Calculated properties

Crystal  Case  Functional  Remark  Relative energy (polar Pca2_1 film = 0) [meV per formula unit]
tetragonal P42/nmc HfO2 with Gd substituting 6.25% of the cation sites and charge-compensating vacancies on 1.56% of the O sites  clamped to the polar phase's (111) plane at -3% biaxial strain, in its own lowest orientation, one quasi-random Hf30Gd2O63 cell  r2SCAN+rVV10  this method missed its lab check; the tetragonal cell is distorted, and is tetragonal only on average  -22.5
tin-doped Hf0.5Zr0.5O2, antipolar orthorhombic phase (Pbca), dopant concentration 6.25% of cation sites  clamped to the polar phase's (111) plane at -2% biaxial strain, in its own lowest orientation, one quasi-random Hf15Zr15Sn2O64 cell  LDA  not checked against measurements  -23.1
La-doped polar orthorhombic HfO2 (Pca2₁) with La on 6.25% of cation sites and charge-compensating vacancies on 1.56% of O sites  clamped to the polar phase's (001) plane at +2% biaxial strain, in its own lowest orientation, one quasi-random Hf30La2O63 cell  r²SCAN  not checked against measurements  -15.5
La-doped polar orthorhombic ZrO2 (Pca2₁) with La on 6.25% of cation sites and charge-compensating vacancies on 1.56% of O sites  clamped to the polar phase's (001) plane at +2% biaxial strain, in its own lowest orientation, one quasi-random Zr30La2O63 cell  LDA  not checked against measurements  -13.3
tetragonal P42/nmc Hf0.5Zr0.5O2 with Lu substituting 6.25% of the cation sites and charge-compensating vacancies on 1.56% of the O sites  clamped to the polar phase's (001) plane at 0% biaxial strain, in its own lowest orientation, one quasi-random Hf15Zr15Lu2O63 cell  HSE06 on r2SCAN+rVV10 geometries  the same calculation in r2SCAN+rVV10 missed its lab check; the tetragonal cell is distorted, and is tetragonal only on average  32.5
La,Ta-codoped polar orthorhombic Hf0.5Zr0.5O2 (Pca2₁) with 6.25% La and 6.25% Ta on the cation sites  clamped to the polar phase's (001) plane at +2% biaxial strain, in its own lowest orientation, one quasi-random Hf14Zr14La2Ta2O64 cell  r²SCAN  not checked against measurements  -10.5
Sr-doped polar orthorhombic HfO2 (Pca2₁) with Sr on 6.25% of cation sites and charge-compensating vacancies on 3.12% of O sites  clamped to the polar phase's (111) plane at 0% biaxial strain, in its own lowest orientation, one quasi-random Hf30Sr2O62 cell  r²SCAN  not checked against measurements  0.0
antipolar orthorhombic (Pbca) Hf0.5Zr0.5O2 doped with 6.25 cat.% Er, charge-compensated by oxygen vacancies on 1.56% of the O sites  clamped to the polar phase's (001) plane at 0% biaxial strain, in its own lowest orientation, one quasi-random Hf15Zr15Er2O63 cell  r²SCAN  not checked against measurements  -7.8
antipolar orthorhombic (Pbca) HfO2 with Ti on 12.5% of the cation sites  clamped to the polar phase's (111) plane at -2% biaxial strain, in its own lowest orientation, one quasi-random Hf28Ti4O64 cell  GGA-PBEsol  not checked against measurements  -19.9
Ti-doped monoclinic Hf0.5Zr0.5O2 (P21/c) with 12.5% of cation sites substituted  clamped to the polar phase's (111) plane at 0% biaxial strain, in its own lowest orientation, one quasi-random Hf14Zr14Ti4O64 cell  LDA  not checked against measurements; the monoclinic phase is strongly distorted  39.9
antipolar orthorhombic (Pbca) ZrO2 with Ce on 12.5% of the cation sites  clamped to the polar phase's (001) plane at 0% biaxial strain, in its own lowest orientation, one quasi-random Zr28Ce4O64 cell  r2SCAN+rVV10  not checked against measurements  -3.7
La-Nb co-doped m-ZrO2 (P21/c), 6.25 cat% La and 6.25 cat% Nb  clamped to the polar phase's (001) plane at +2% biaxial strain, in its own lowest orientation, one quasi-random Zr28La2Nb2O64 cell  r2SCAN+rVV10  not checked against measurements  -44.5
antipolar orthorhombic Pbca ZrO2 with an uncompensated oxygen-vacancy concentration of 3.12% of O sites  clamped to the polar phase's (111) plane at 0% biaxial strain, in its own lowest orientation, Zr32O62 cell  r2SCAN+rVV10  not checked against measurements  -15.4
antipolar orthorhombic (Pbca) Hf0.5Zr0.5O2 doped with 6.25 cat.% Mg, charge-compensated by oxygen vacancies on 3.12% of the O sites  clamped to the polar phase's (111) plane at 0% biaxial strain, in its own lowest orientation, one quasi-random Hf15Zr15Mg2O62 cell  r²SCAN  not checked against measurements  -9.2
In-doped polar orthorhombic ZrO2 (Pca2₁) with In on 6.25% of cation sites and charge-compensating vacancies on 1.56% of O sites  clamped to the polar phase's (111) plane at +2% biaxial strain, in its own lowest orientation, one quasi-random Zr30In2O63 cell  r²SCAN  not checked against measurements  0.0
monoclinic (P21/c) ZrO2 with Ba on 6.25% of the cation sites and compensating vacancies on 3.12% of the O sites  clamped to the polar phase's (111) plane at -2% biaxial strain, in its own lowest orientation, one quasi-random Zr30Ba2O62 cell  HSE06 on r2SCAN+rVV10 geometries  not checked against measurements  20.0
antipolar orthorhombic (Pbca) Hf0.5Zr0.5O2 doped with 6.25 cat.% Al, charge-compensated by oxygen vacancies on 1.56% of the O sites  clamped to the polar phase's (001) plane at +1% biaxial strain, in its own lowest orientation, one quasi-random Hf15Zr15Al2O63 cell  r²SCAN  not checked against measurements  6.3
tetragonal P42/nmc ZrO2 with Ce substituting 6.25% of the cations  clamped to the polar phase's (111) plane at +1% biaxial strain, in its own lowest orientation, one quasi-random Zr30Ce2O64 cell  LDA  the same calculation in r2SCAN+rVV10 missed its lab check  0.7
tetragonal P42/nmc HfO2 with Sn substituting 6.25% of the cations  clamped to the polar phase's (001) plane at 0% biaxial strain, in its own lowest orientation, one quasi-random Hf30Sn2O64 cell  GGA-PBEsol  the same calculation in r2SCAN+rVV10 missed its lab check; the tetragonal cell is distorted, and is tetragonal only on average  66.1
HfO2, polar orthorhombic Pca21 structure, O sublattice 3.12% vacant with no charge compensation  clamped to the polar phase's (001) plane at -2% biaxial strain, in its own lowest orientation, Hf32O62 cell  r2SCAN+rVV10  not checked against measurements  -20.1
polar orthorhombic (Pca21) ZrO2 with Er on 6.25% of the cation sites and compensating vacancies on 1.56% of the O sites  clamped to the polar phase's (111) plane at +2% biaxial strain, in its own lowest orientation, one quasi-random Zr30Er2O63 cell  r²SCAN  not checked against measurements  0.0
antipolar orthorhombic (Pbca) Hf0.5Zr0.5O2 doped with 3.12 cat.% Ba, charge-compensated by oxygen vacancies on 1.56% of the O sites  clamped to the polar phase's (001) plane at 0% biaxial strain, in its own lowest orientation, one quasi-random Zr16Hf15BaO63 cell  r²SCAN  not checked against measurements  -13.4
Ga-doped polar orthorhombic ZrO2 (Pca2₁) with Ga on 6.25% of cation sites and charge-compensating vacancies on 1.56% of O sites  clamped to the polar phase's (001) plane at -3% biaxial strain, in its own lowest orientation, one quasi-random Zr30Ga2O63 cell  r2SCAN+rVV10  not checked against measurements  -56.5
tetragonal P42/nmc HfO2 with Nd substituting 6.25% of the cation sites and charge-compensating vacancies on 1.56% of the O sites  clamped to the polar phase's (001) plane at 0% biaxial strain, in its own lowest orientation, one quasi-random Hf30Nd2O63 cell  GGA-PBEsol  the same calculation in r2SCAN+rVV10 missed its lab check; the tetragonal cell is distorted, and is tetragonal only on average  58.3